Calculated properties

formula; space group; case; method; result
TiReSi; P-62m; -; r2SCAN meta-GGA; ΔEf -0.8 eV per atom
tetragonal BaMg9Rh2; I41/amd; -; r2SCAN meta-GGA; V/N 22 Å3/atom
orthorhombic La3Bi2Te; Immm; -; r2SCAN meta-GGA; V/N 36 Å3/atom
Cs2WF7; C2/c; -; r2SCAN+U; "shear modulus 5 GPa; Young modulus 15 GPa"
La5RuTe4; I4/m; (001) surface; r2SCAN meta-GGA; r2SCAN-calculated energy of nondissociative adsorption of H2 -0.28 eV
orthorhombic Zn2GaO2N; Cmc21; -; HSE06 hybrid DFT; calculated band gap 2.4 eV
(112)-oriented tetragonal Pt5TlSi surface; P4/mmm; -; r2SCAN meta-GGA; vacuum work function 5.0 eV
YZr4N5; Immm; (103) surface; r2SCAN meta-GGA; surface energy σ 1.8 J/m2
orthorhombic V12FeGe3; Pmmm; -; r2SCAN meta-GGA; "maximum local magnetic moment 1.67 μ_B; magnetisation μ0M 0.04 T; abs(P(EF)) 9 %; magnetic energy difference ΔE = E_other − EFM (lowest-energy other order) 5 meV per magnetic atom"
tetragonal NaBa4Ga2B8O18Br3; P42nm; -; r2SCAN+U ΔSCF, scaled to measurement; estimated lowest 4f→5d absorption energy of Ce³⁺ 3.69 eV
tetragonal AgZn2BO4; I-4; -; r2SCAN meta-GGA; V/N 11 Å3/atom
CrB-type YCo; Cmcm; -; r2SCAN meta-GGA; ΔEf -0.1 eV per atom
Co2CuGe2; Pmma; (013) surface; r2SCAN meta-GGA; vacuum work function 4.7 eV
Sb24BAs7S48; Cm; -; HSE06 hybrid DFT; calculated band-gap energy (incl. SOC) 1.58 eV
BaTi4(PO4)6; R-3; Sb on Ti's site; the study of a defect (r2SCAN, against HSE06's band edges, with one trapped carrier's self-interaction removed); E_f(defect) at EF = (EV + EC)/2 for the most favorable chemical potentials -0.60 eV
orthorhombic Zn2GaPN4; Pmn21; -; HSE06 hybrid DFT; calculated band gap 3.6 eV